Computed values

| Compound | Space group | Case | Method | Remark | Result |
|---|---|---|---|---|---|
| ordered NbW0.2Mo0.8 (101) surface | #123 | film thickness 12.5 Å | BEEF-vdW | doubtful | electronic DOS in a window of about ±0.2 eV centered on the Fermi energy 0.929 states/eV per atom |
| Co2Cu5 | #166 | gallium on the cobalt site, 25% Ga-doped | PBEsol | - | electronic DOS in a window of about ±0.4 eV centered on the Fermi energy 0.529 states/eV per atom; spin polarization around the Fermi energy -36.07 %; net spin magnetization integrated over the cell 4.393 Bohr magnetons; maximum local spin moment 1.653 Bohr magnetons |